Simulation summary

Formula  Space group  Theory  Remark  Formation energy per atom [eV atom⁻¹]
Cs2BaPbI6  P4/mmm  DFT (LDA)  doubtful: it includes the strain energy of another functional's geometry  -1.5